| Crystal | Space group | Case | Functional | Result |
|---|---|---|---|---|
| titanium(III) nitride | Fm3̄m | close-packed A-type step (square microfacet) on the N-terminated (111) surface, unreconstructed single-layer step, vicinal (113) surface, terrace width 4.3 Å, second most stable edge termination in PBEsol at mid-range chemical potentials, lowest-coordinated atom Ti (CN 3), deficit of 1.3 N atoms per period relative to bulk and terraces | PBEsol | decrease in step formation energy per step period upon structural relaxation -1683 meV; number of missing neighbors within 2.53 Å per step period, in excess of those of the terraces 0.0; periodicity L along the step direction 2.98 angstrom; height of the surface step 2.43 angstrom |
| copper | Fm3̄m | [011] step on the (100) surface, one atomic layer in height, derived from (5 1̄ 1) without reconstruction, steps separated by terraces of width 6.3 Å | PBEsol | decrease in step formation energy per step period upon structural relaxation 29 meV; number of missing neighbors within 3.03 Å per step period, in excess of those of the terraces 1; periodicity L along the step direction 2.52 angstrom; height of the surface step 1.78 angstrom |
| elemental ruthenium | P6₃/mmc | [12̄10] step (for a miscut toward (101̄0)) on the (101̄1) surface, monolayer-high step on the unreconstructed (303̄2) vicinal surface, 13.4 Å wide terraces with closely spaced top two planes, PBEsol minimum-energy edge termination with 8-fold coordinated Ru as its least coordinated atom | PBEsol | decrease in step formation energy per step period upon structural relaxation -2 meV; number of missing neighbors within 3.15 Å per step period, in excess of those of the terraces 0.62; periodicity L along the step direction 2.69 angstrom; height of the surface step 2.04 angstrom |